First-principles data

| formula | symmetry | system | functional | total energy per atom referenced to zero strain [meV atom⁻¹] | uniaxial tensile stress (negative in compression) [GPa] |
|---|---|---|---|---|---|
| Cs2PdF6 | Fm-3m | uniaxial strain ε = -2% along [111] | r²SCAN | 0.746 | -0.422 |